First-principles data

Calculations on Hg<sub>2</sub>PbSnS<sub>4</sub> in Cmmm, orthorhombic with SevenNet-0 (machine-learned potential) (remark: doubtful: the cell and its end members may not have kept one structure) yield an energy of mixing from Pb3SnS4 and Hg3SnS4 in the Cmmm structure of 30.07 meV/atom.

With r2SCAN meta-GGA, we obtain for HgPb<sub>2</sub>SnS<sub>4</sub> in P2/m, monoclinic (remark: doubtful: the cell and its end members may not have kept one structure) an energy of mixing from Pb3SnS4 and Hg3SnS4 in the Cmmm structure of 30.52 meV/atom.